Computed values

Within rev-vdW-DF2//r²SCAN+rVV10, the reaction GeH3SiH3(g) → GeH2SiH3* + H* (dissociative adsorption) at neighbouring atoms of two dimers in one row (bare Ge and bare Ge) on adsorbate-free Ge(001)-(2×1) (2.56 nm² surface cell) (remark: r2SCAN+rVV10 missed its lab check on barriers) is found to have an activation energy from the adsorbed state of 0.57 eV, an E_TS − E(separated reactants) of 0.05 eV, a ΔE‡_rev of 1.32 eV and a max(E_j − E_i) over all states i and later states j of the reaction path of 0.57 eV.

The etch step (*O)3Si(OH) + HF(g) + HF(g) → (*O)2SiF(OH) + *OH + HF(g) (HF breaking the Si-O back bond, with a second HF as the proton's relay) on amorphous SiO₂ surface with 4.1 OH nm⁻² (four-coordinate silicon site, initial bond distances to oxygen 1.60, 1.63, 1.64 and 1.64 Å, 1.45 nm² cell) was studied in HSE06-D3(BJ)//r²SCAN+rVV10 (remark: r2SCAN+rVV10 missed its lab check on barriers; one patch of a glass that a learned potential made; one site of one small amorphous model; the surface is metastable, as it has a lower form), where its activation energy from the adsorbed state equals 1.36 eV.

The etch step (*N)2(*NH)SiH + H2O(g) → (*N)2SiH(OH)···*NH2 (H2O adding across the Si-N back bond (to *NH)) on β-Si₃N₄(0001) with 6.0 Si-H and 6.0 NH per 100 Å² (1.50 nm² surface cell) was studied in HSE06-D3(BJ)//r²SCAN+rVV10 with a CCSD(T) cluster correction (remark: r2SCAN+rVV10 missed its lab check on barriers), where its activation energy from the adsorbed state equals 1.73 eV, its energy of the transition state with respect to the infinitely separated reactants equals 1.36 eV, its backward activation energy E_a,b equals 0.77 eV and its overall forward barrier (maximum energy rise between any two states in reaction order) equals 1.73 eV.